With LAK on r2SCAN geometries, we obtain for Mn-doped GaN (P63mc, 2.78% of Ga sites substituted, 1.2×10²¹ cm⁻³) (without spin-orbit coupling, r2SCAN cell size and shape kept as before doping, periodically spaced neutral dopants, local point group 3m) (remark: not checked against measurements) a mean energy of the minority-spin Mn d level in the conduction band (above the valence band edge) of 4.22 eV, a bottom of the minority-spin Mn d level in the conduction band (above the valence band edge) of 3.97 eV, a top of the minority-spin Mn d level in the conduction band (above the valence band edge) of 4.81 eV, a filling of the minority-spin Mn d level in the conduction band of 0.0 % and a share on Mn of the minority-spin Mn d level in the conduction band of 76 %.

With HSE06 on r2SCAN geometries, we obtain for SiC (polytype 4H, P63mc) with 7.6×10²⁰ cm⁻³ of Mn impurities at 1.56% occupancy of the Si sublattice (uncharged dopants in a regular array, each on a quasi-cubic site next to 4 carbon atoms, r2SCAN lattice as before doping, 3m symmetry at the dopant, SOC ignored) (remark: not checked against measurements; another form is close in energy, and other methods may prefer it) a mean energy of the minority-spin Mn d level in the conduction band (above the valence band edge) of 3.92 eV, a bottom of the minority-spin Mn d level in the conduction band (above the valence band edge) of 3.31 eV, a top of the minority-spin Mn d level in the conduction band (above the valence band edge) of 4.43 eV, a filling of the minority-spin Mn d level in the conduction band of 0.0 % and a share on Mn of the minority-spin Mn d level in the conduction band of 53 %.